{"formula": "pristine Co(0001)", "case": "surface Co atom (bonded to 9 Co, and to F of the adsorbate; level with the adsorbate-free surface's top heavy atom; one of 7 alike) beside the adsorbed product of the step WF6 → WF5* + F*, coverage 1.19 per nm²", "xc": "r2SCAN on r2SCAN+rVV10 geometries", "remark": "the product may have lower forms", "Bader atomic charge q(Co) in the electronic ground state [e]": 0.21, "final-state Bader charge of Co, including the core-hole charge [e]": 0.07, "ground-state μ_spin(Co) [μB]": 1.95, "Co atomic spin moment (core-hole state) [μB]": 0.60, "CLS_max − CLS_min for Co 2p3/2 over like atoms (initial state) [eV]": 0.06}